First-principles data

We ran harmonic transition-state theory on RPBE//rev-vdW-DF2 on I loss from SiBrI3* to give SiBrI2* and I* on the Si-terminated (10-11) facet of hexagonal-phase MoSi2 and found that its log10 of the reaction probability per incident gas molecule at 300 °C is -12.9.

When the dissociation of adsorbed HCl into adsorbed Cl and H on Mo(110) with 5.3 preadsorbed C atoms per nm² (supercell area of 1.12 nm²) is calculated with harmonic transition-state theory on optB88-vdW//rev-vdW-DF2 (remark: the same calculation in rev-vdW-DF2 missed its lab check on clean surfaces' barriers; the layer has a lower arrangement that the search missed; any barrier to entering the layer is left out; the saddle is mainly another motion than the bond's breaking), the log10 γ (reaction probability per gas-phase collision with the surface, no blocking by the layer, 300 °C) is 0.0.

When the reaction Ru(PhEt)(chd)* → Ru(chd)* + PhEt* on Ru(0001) precovered with 10.1 H per nm² (1.59 nm² cell, PhEt: ethylbenzene, chd: 1,3-cyclohexadiene) is calculated with harmonic transition-state theory on optB88-vdW//rev-vdW-DF2 (remark: the same calculation in rev-vdW-DF2 missed its lab check on clean surfaces' barriers; the search may have missed a lower arrangement of the layer; the path may rise further; any barrier to entering the layer is left out; only an estimate, as no saddle converged; may be too fast, as any rise to the separated fragments isn't counted), the log10 γ (reaction probability per gas-phase collision with the surface, no blocking by the layer, 300 °C) is -2.8.

We ran harmonic transition-state theory on r²SCAN+rVV10//rev-vdW-DF2 on the reaction Rh(C2H4)2(Cp)* → Rh(cyclo[CCHCHCHCH])(C2H4)2* + H* on Rh(111) precovered with 12.7 H per nm² (supercell area of 1.57 nm²) (remark: the same calculation in rev-vdW-DF2 missed its lab check on clean surfaces' barriers; any barrier to entering the layer is left out; the slab's lower magnetic state isn't used; may be too fast, as any rise to the separated fragments isn't counted) and found that its log10 γ (reaction probability per gas-phase collision with the surface, no blocking by the layer, 300 °C) is 0.0.

We ran harmonic transition-state theory on rev-vdW-DF2 on CH3OH* → CH3* + OH* on Ir(111) precovered with 13.6 F atoms/nm² (supercell area of 1.03 nm²) (remark: this method missed its lab check on clean surfaces' barriers; any barrier to entering the layer is left out; only an estimate, as no saddle converged) and found that its log10 γ (reaction probability per gas-phase collision with the surface, no blocking by the layer, 300 °C) is 0.0.

When the reaction RuO4* → RuO3* + O* on Al-terminated RuAl(100) precovered with 2.8 CH3CH(CH2)CH3 per nm² (supercell area of 1.07 nm²) is calculated with harmonic transition-state theory on optB88-vdW//rev-vdW-DF2 (remark: the same calculation in rev-vdW-DF2 missed its lab check on clean surfaces' barriers; the barrier may be too high, as the path starts above the reactants' lowest state; no saddle, and the path may rise further; may be too fast, as any rise to the separated fragments isn't counted), the log10 γ (reaction probability per gas-phase collision with the surface, no blocking by the layer, 300 °C) is 0.0.

We ran harmonic transition-state theory on rev-vdW-DF2 on the reaction Al(CH3)3* → Al(CH3)2* + CH3* on Al-terminated θ-CuAl2(001) precovered with 8.2 Cl per nm² (1.46 nm² cell) (remark: this method missed its lab check on clean surfaces' barriers; the surface itself rearranges; the layer rearranges into a higher form than its reference, and a lower one may exist; any barrier to entering the layer is left out; may be too fast, as any rise to the separated fragments isn't counted) and found that its log10 γ (reaction probability per gas-phase collision with the surface, no blocking by the layer, 300 °C) is -5.9.